crystal, system, functional, remark, isotropic ⁷⁵As hyperfine coupling a [MHz], axial ⁷⁵As hyperfine coupling b (A∥ = a + 2b) [MHz]
GaAs, "As-site vacancy, charge +2, spin 1/2, about C3v symmetry, nucleus: As with 4 Ga at 2.45 to 2.46 Å, 6.03 Å from the atom with the most spin, mean of 6 alike", PBEsol on HSE06 geometries, this charge is never the stable one; the isotropic part lacks core polarization; in a test radical the isotropic part was over 25% off the all-electron value, 18.3, 1.32